Computed values

Bi2 F3 Mn1 O3 [Pc] by r2SCAN+rVV10 -> magnetic moment per atom 0.00 Bohr magnetons per atom
AgRuF4 [P21/c] by DFT-r2SCAN (remark: the magnetic order is undecided) -> highest magnetic moment on any atom 0.63 μB, spontaneous magnetization 0.14 T, FM stabilisation energy against the most favourable competing order 0.1 meV per magnetic atom
Ba2 Ga3 H3 Pb1 [P3m1] by DFT-r2SCAN -> D_calc 6.12 g cm⁻³, energy relative to competing phases 16 meV/atom, electronic density of states at the Fermi level N(EF) 0.00 per eV per atom
Au3 Bi2 K2 Na1 [R3m] by DFT-HSE06 -> calculated Eg^dir 0.75 eV
Cs4 Fe3 Ni1 O8 [P-4] by DFT-r2SCAN -> D_calc 5.06 g cm⁻³, E_coh 4.41 eV/atom
Ac1 Te1 [Pm-3m] by DFT-PBE -> highest magnetic moment on any atom 0.13 μB, spontaneous magnetization 0.05 T, magnitude of the spin polarisation P at the Fermi energy 2 %, FM stabilisation energy against the most favourable competing order 9 meV per magnetic atom
B1 Ce1 Ni4 [P6/mmm] by DFT-r2SCAN (remark: the magnetic order is undecided) -> magnetic moment per atom 0.02 Bohr magnetons per atom
Cr3F7 [P2/c] by r2SCAN+U -> highest magnetic moment on any atom 2.89 μB, spontaneous magnetization 0.00 T, FM stabilisation energy against the most favourable competing order -110.2 meV per magnetic atom
ordered Sn1.8Si3.2O6S4 [C2], compare: mixture by DFT (LDA) -> V0 (LDA) 17.83 Å³/atom, E_f (LDA) -2.014 eV/atom
Br5 I2 La2 Th1 [I4/mmm] by r2SCAN+U -> D_calc 5.92 g cm⁻³, electronic density of states at the Fermi level N(EF) 0.482 per eV per atom
BaCuAuH [P3m1] by DFT-r2SCAN -> D_calc 7.99 g cm⁻³, E_coh 3.32 eV/atom, electronic density of states at the Fermi level N(EF) 0.236 per eV per atom
Mn15CrO24 [R-3] by r2SCAN+U -> highest magnetic moment on any atom 3.41 μB, spontaneous magnetization 1.74 T, FM stabilisation energy against the most favourable competing order 7 meV per magnetic atom
Ba1 Ca2 Mg1 O8 Si2 [P-3] by DFT-r2SCAN -> formation energy per atom -3.27 eV/atom
Cs1 Hg2 Se3 [C2] by r2SCAN+rVV10 (remark: the crystal is unstable) -> exothermicity of the O2 uptake reaction 5.18 eV per molecule
K2MgSnS4 [I-4] by DFT-r2SCAN -> formation energy per atom -1.23 eV/atom
Al5 Gd3 Pd1 [P-62m] by DFT-PBE -> cell volume per atom 21.2 Å³/atom
Cu1 Li1 Se3 Th1 [Cmcm] by DFT-HSE06 -> calculated Eg 2.72 eV
Br2 Fr1 I2 Tl1 [C2/c] by r2SCAN+rVV10 -> magnetic moment per atom 0.00 Bohr magnetons per atom
Co1 K1 O2 [I-42d] by DFT-HSE06 -> formation energy per atom -1.44 eV/atom
Al1 Sb1 Se2 Te1 [Pnma] by r2SCAN+rVV10 -> cell volume per atom 26.4 Å³/atom
Ca1 F11 Li1 Zr2 [P1] by DFT-r2SCAN -> magnetic moment per atom 0.00 Bohr magnetons per atom
Cl3 Rb1 Sc1 [P63/mmc] by DFT-PBE -> formation energy per atom -1.99 eV/atom
Al1 Ge2 H1 O6 [Pmn21] by DFT-r2SCAN -> magnetic moment per atom 0.00 Bohr magnetons per atom
Cr1 Cs1 F6 Ni1 [Imma] by DFT-PBE -> D_calc 4.21 g cm⁻³, energy relative to competing phases -27 meV/atom, E_coh 4.28 eV/atom